DFT results

Q: What does r²SCAN+rVV10 give for the (10$\bar{1}$1) facet of strontium zirconium arsenide (SrZrAs$_2$) (space group R$\bar{3}$m, No. 166) (top layer Sr, then As)?
A: The work function is 2.23 eV.

Task: estimate the r²SCAN with HSE06 band edges result for Ge on Zn's site in Zn2GeSiN4 (space group I-4) (site 2a at 0 0 0, in equilibrium with the phases into which the crystal would decompose).
Answer: formation energy at the VBM for charge state +2 -2.89 eV and formation energy at the VBM for charge state 0 4.06 eV

Task: estimate the r²SCAN+rVV10 result for the spinel Y$_2$ZnSe$_4$(100) surface (top layer half a layer of Zn, then Y$_2$Se$_4$, from the bulk band edges).
Answer: VBM depth below vacuum 5.80 eV

Q: What does r²SCAN with HSE06 band edges give for C on N's site in InGa2N3 (space group Cmc21) (site 4a at 0 0.19 0.59, in equilibrium with the phases into which the crystal would decompose)?
A: The formation energy with the Fermi level at midgap is 3.28 eV.

Task: estimate the DFT-r2SCAN result for the intermetallic YMg$_{10}$Ag$_2$(011) surface (space group Fmmm, No. 69) (top layer Mg, then Mg and Mg$_2$Ag$_2$).
Answer: work function 3.72 eV

Task: estimate the DFT-r2SCAN result for the LaGaOSe$_2$(110) surface (space group Pca2$_1$, No. 29) (top layer LaSe, then Ga).
Answer: surface energy 0.55 J m⁻²

Q: What does DFT-r2SCAN give for the L12 Mn$_3$Rh(100) surface (top layer MnRh, then 2 Mn)?
A: The work function is 4.34 eV.

Q: What does r²SCAN with HSE06 band edges give for As$_{\mathrm{Si}}$ in CuSi$_2$P$_3$ (space group Cc, No. 9) (4a site, fractional coordinates 0.48, 0.08, 0.5, growth limit where the defect forms most readily)?
A: The formation energy with the Fermi level at midgap is 1.09 eV.

Task: estimate the r²SCAN+U result for the (010) facet of stibivanite-2O (VSb$_2$O$_5$) (top layer O, then Sb, from the bulk band edges).
Answer: E$_{vac}$ − E$_{CBM}$ 3.30 eV

Task: estimate the DFT-r2SCAN result for the intermetallic Sc$_2$MgTi(101) surface (space group P4/mmm, No. 123) (top layer half a layer of Ti, then Sc).
Answer: work function 3.45 eV

Q: What does DFT-r2SCAN give for the intermetallic LaCuGa$_3$(101) surface (space group I4mm, No. 107) (top layer La, then Ga and Ga)?
A: The work function is 2.31 eV.

Q: What does r²SCAN+U give for the (100) facet of magnesium tungsten oxide (Mg$_4$W$_2$O$_9$) (space group C2/c, No. 15) (top layer Mg$_2$O, then 2 O and W$_2$O$_2$)?
A: The local magnetic moment of the topmost W atoms is 0.39 μB.

Q: What does DFT-r2SCAN give for the LaZn$_2$PN$_4$(101) surface (space group I$\bar{4}$2m, No. 121) (top layer half a layer of La, then N)?
A: The shift of the outer La atoms toward the vacuum, relative to the slab midplane is -0.18 Å.

Q: What does r²SCAN+rVV10 give for the ordered Ba$_{0.5}$Sr$_{0.5}$As$_3$(100) surface (space group Cm, No. 8) (top layer 2 As, then Sr)?
A: The work function is 3.58 eV.

Q: What does DFT-r2SCAN give for a nearest-neighbor Mg$_{\mathrm{Ga}}$–Mg$_{\mathrm{Ga}}$ pair in cubic gallium arsenide?
A: The minimum computed energy of the pair at 5.67 Å relative to the pair at its shortest separation (total charge -2) is -0.09 eV.

Task: estimate the DFT-r2SCAN result for a dilute Bi impurity in hafnium chromium phosphide (HfCrP) (space group Pnma, No. 62) (remark: it replaces P).
Answer: E$_{sol}$ at the solubility limit 2.27 eV and misfit volume ΔV 17.4 Å³ per solute atom

Q: What does DD-RSH-CAM give for Li$_{\mathrm{Ca}}$ in ordered CaGe$_{0.5}$Si$_{0.5}$N$_2$ (space group I$\bar{4}$, No. 82) (Wyckoff position 2a (0, 0, 0)) (remark: further charges may be stable)?
A: The (+1/0) CTL above the VBM is 0.68 eV, the (+1/0) CTL below the CBM is 4.88 eV, the (0/-1) CTL above the VBM is 0.84 eV and the (0/-1) CTL below the CBM is 4.71 eV.

Q: What does r²SCAN with HSE06 band edges give for F$_{\mathrm{O}}$ in lanthanum oxyselenide (space group P$\bar{3}$m1, No. 164) (in the growth regime where the defect forms most readily)?
A: The formation energy with the Fermi level at midgap is -0.83 eV.

Q: What does DD-RSH-CAM give for In$_{\mathrm{Ge}}$ in ruthenium germanide (Ru$_2$Ge$_3$) (space group Pbcn, No. 60) (Wyckoff 8d, x = 0.13, y = 0.4, z = 0.4)?
A: The (0/-1) CTL above the VBM is 0.00 eV and the (0/-1) CTL below the CBM is 0.64 eV.

Q: What does r²SCAN with HSE06 band edges give for V$_{\mathrm{O}}$ in La$_3$SbO$_3$ (space group C2/m, No. 12) (Wyckoff 4i, x = 0.31, y = 0, z = 0.59, growth conditions giving the defect its lowest formation energy)?
A: The formation energy with the Fermi level at midgap is 0.85 eV.

Q: What does r²SCAN with HSE06 band edges give for Mo$_{\mathrm{As}}$ in Ag$_2$VO$_2$(AsO$_4$) (space group P$\bar{1}$, No. 2) (in the growth regime where the defect forms most readily)?
A: The formation energy with the Fermi level at midgap is 0.59 eV.

Q: What does DFT-r2SCAN give for the (110) facet of magnesium zinc platinum oxide (MgZnPtO$_4$) (space group Imma, No. 74) (top layer half a layer of Zn, then 2 O)?
A: The shift of the outer Zn atoms toward the vacuum, relative to the slab midplane is -0.85 Å.

Task: estimate the DFT-r2SCAN result for a neutral N vacancy in Zr8ON2 (space group C2/m) (N-rich).
Answer: formation enthalpy 4.50 eV

Task: estimate the DFT-r2SCAN result for the intermetallic YScAl$_2$(102) surface (space group P4/mmm, No. 123) (top layer Al, then YSc).
Answer: direction-averaged surface stress (tensile positive) 1.5 N/m

Task: estimate the DFT-r2SCAN result for the CsCl-type ScAu(100) surface (top layer half a layer of Au, then Sc).
Answer: surface energy 1.48 J m⁻²

Q: What does DFT-r2SCAN give for a neutral C vacancy in Ta3C2 (space group R-3m) (C-rich)?
A: The E$_f$ (unrelaxed) is 1.63 eV and the change in total magnetic moment is 0.0 μB.

Task: estimate the r²SCAN+rVV10 with HSE06 band edges result for Se$_{\mathrm{i}}$ in chalcopyrite AGSe (in the growth regime where the defect forms most readily).
Answer: formation energy with the Fermi level at midgap 1.57 eV

Q: What does r²SCAN with HSE06 band edges give for barium hydroxybromide (space group Pnma, No. 62) (remark: only lower bounds)?
A: The p-type pinning energy E$_{pin}$(p) − E$_{VBM}$ is 1.62 eV.

Task: estimate the r²SCAN+U+rVV10 result for the (011) surface of C8H16Mn3N6O16 (space group P-1) (ending in H over H, OH, OH, OH, ONH, CO and C3H, from the bulk band edges).
Answer: E$_{vac}$ − E$_{CBM}$ 2.69 eV

Q: What does DFT-r2SCAN give for the intermetallic NbW$_4$Mo$_3$(011) surface (space group Pmmm, No. 47) (top layer WMo, then WMo and NbW and, on the other side, top layer WMo, then NbW)?
A: The average surface energy is 3.66 J m⁻² and the mean tensile surface stress averaged over in-plane directions is 2.8 N/m.

Q: What does DFT-HSE06 give for the (110) facet of titanium vanadium oxide (TiVO$_4$) (space group C2/m, No. 12) (top layer O, then O and V, from the bulk band edges)?
A: The E$_{vac}$ − E$_{CBM}$ is 4.32 eV.

Q: What does r²SCAN+U give for the ilmenite-type NiMnO$_3$(10$\bar{1}$4) surface (space group R$\bar{3}$, No. 148) (top layer O, then 2 O)?
A: The shift of the outer O atoms toward the vacuum, relative to the slab midplane is -0.07 Å.